Computed values

At the DFT (PBEsol) level, Pb2CGe (P-4m2) shows a lowest zone-center optical phonon frequency (negative if imaginary) of 20.49 cm⁻¹.
According to DFT (PBEsol), BaCuGe3 (I4mm) (lattice parameters set to BaAuGe3 values) has a lowest zone-center optical phonon frequency (negative if imaginary) of 88.62 cm⁻¹.
At the DFT (PBEsol) level, SnSiO4 (I-4) (+4.5% biaxial strain in the (001) plane) shows a lowest zone-center optical phonon frequency (negative if imaginary) of 111.6 cm⁻¹.
According to MACE-MPA-0 (machine-learned potential), CdBe3S3Se (Pmm2) has a lowest zone-center optical phonon frequency (negative if imaginary) of 68.08 cm⁻¹.